Computed values

Formula	Symmetry	Theory	Bulk modulus [GPa]
NaTaWS4	Pmma	r2SCAN meta-GGA	62
LiB6S3	R-3	DFT (PBE)	85
Ca2Pt2Hg	No. 71	r2SCAN meta-GGA	83
EuW2B6	Immm	DFT (PBE)	235
Si2CNF	No. 156	r2SCAN+rVV10	95
RbCo2TeO6	No. 149	r2SCAN+rVV10	66
PbGe2O6	P312	r2SCAN meta-GGA	213
NdAlTeO6	No. 163	r2SCAN+rVV10	161
V2SnC MAX phase	No. 194	DFT (PBE)	137
Mg2BN2F	No. 44	r2SCAN meta-GGA	72
CrWN2	No. 38	r2SCAN meta-GGA	276
CrFeP	No. 62	r2SCAN meta-GGA	183